DFT results

YCoIrSi2 in I-4m2 by r²SCAN -> DOS at the Fermi level (SOC included) 0.37 per eV per atom, E_coh with spin-orbit coupling 5.84 eV/atom
Nb3 Ta2 Ti3 in Immm by r²SCAN -> DOS at the Fermi level (SOC included) 1.40 per eV per atom, E_coh with spin-orbit coupling 5.93 eV/atom